DFT results

InB2AlN4 (P-4m2, #115) by DFT (PBE) (remark: doubtful) => hole effective mass mh* harmonically averaged over directions 0.657 m0
ZnSiO3 (Imm2, #44), -1.2% axial strain in the [100] direction by DFT (PBEsol) => hole effective mass mh* harmonically averaged over directions 0.978 m0, strain energy Es 1.751 meV per atom, uniaxial stress σ (positive in tension) -5.076 GPa
Gd3IrNi (C2/m, #12) by PBE+U => formation enthalpy -0.52 eV per atom
PtRhCo2 (R-3m, #166) by DFT (r2SCAN) (remark: doubtful: it includes the strain energy of another functional's geometry) => formation enthalpy 0.00 eV per atom
CoNi3Ge2Si2 (Pm, #6) by DFT (PBEsol) => calculated density 7.344 g/cm^3, average distance from each atom to its closest neighbor 2.288 Å, a-axis length 5.286 Å, cell parameter along the b axis 3.264 Å, lattice parameter c 5.719 Å, conventional-cell β 90.04 °
Sn3Ge3N8 (Pm, #6), under biaxial strain of -1.5% in the (001) plane by DFT (PBEsol) (remark: doubtful) => hole effective mass mh* harmonically averaged over directions 1.839 m0
LiRhCuBi (F-43m, #216) by DFT (PBEsol) => formation enthalpy -0.07 eV per atom
TaNbIr2 (P4/mmm, #123) by MACE-MPA-0 (machine-learned potential) => atomic volume 16.2 Å³ per atom